| formula | symmetry | case | theory | remark | energy relative to the P21 order [meV/atom] |
|---|---|---|---|---|---|
| Pd2TeSeS2 | P1 | ordered P1 structure with 44% unlike-atom pairs | r2SCAN meta-GGA | doubtful: it includes the strain energy of another functional's geometry | -5.994 |